Calculated properties

According to DFT (r2SCAN), MnAgOSe (P4/nmm, tetragonal) has a plasma frequency of 1.92 eV, a rms Fermi velocity of 3.17 ×10⁵ m/s, a resistivity times mean free path of 45.9 ×10⁻¹⁶ Ω m², a lowest plasma frequency of 0.38 eV, a highest plasma frequency of 2.34 eV and a resistivity times mean free path along best axis of 31.1 ×10⁻¹⁶ Ω m². According to DFT (r2SCAN), YIrIn2 (Cmcm) has a plasma frequency of 4.32 eV, a rms Fermi velocity of 5.30 ×10⁵ m/s, a resistivity times mean free path of 14.8 ×10⁻¹⁶ Ω m², a lowest plasma frequency of 3.85 eV, a highest plasma frequency of 4.69 eV and a resistivity times mean free path along best axis of 12.5 ×10⁻¹⁶ Ω m². At the DFT (r2SCAN) level, Pd6Ca2P (C2/m, monoclinic) shows a plasma frequency of 4.03 eV, a rms Fermi velocity of 5.52 ×10⁵ m/s, a resistivity times mean free path of 18.3 ×10⁻¹⁶ Ω m², a lowest plasma frequency of 3.25 eV, a highest plasma frequency of 5.03 eV and a resistivity times mean free path along best axis of 12.2 ×10⁻¹⁶ Ω m². At the DFT (r2SCAN) level, Zn16AgMg2 (R3m, rhombohedral) shows a plasma frequency of 5.60 eV, a rms Fermi velocity of 8.29 ×10⁵ m/s, a resistivity times mean free path of 14.0 ×10⁻¹⁶ Ω m², a lowest plasma frequency of 5.41 eV, a highest plasma frequency of 5.70 eV and a resistivity times mean free path along best axis of 13.8 ×10⁻¹⁶ Ω m².